First-principles data

Compound, Symmetry, Functional, Formation energy [eV/atom]
Sn2Cl3Br, Cmcm, rVV10, -1.09